optB88-vdW//rev-vdW-DF2 run on Ta(HCl)(NH2)Cl3(ads) → Ta(NH2)Cl3(ads) + HCl(ads) on ε-TaN(10-11) (N termination) (remark: the same calculation in rev-vdW-DF2 missed its lab check; freeing the products takes more than this barrier; no saddle, and the path may rise further; a reactant or product has no intact minimum) finished: energy of the highest point on the proposed path relative to the adsorbed reactant = 0.00 eV
RPBE//rev-vdW-DF2 run on loss of one Br atom from adsorbed SiH3Br to the Mo(111) surface, leaving SiH3* and Br* (remark: it probably has a faster way to split; no saddle was found on the path) finished: energy of the highest point on the proposed path relative to the adsorbed reactant = 0.00 eV, apparent barrier along the proposed path, referenced to the gas-phase reactant = -1.27 eV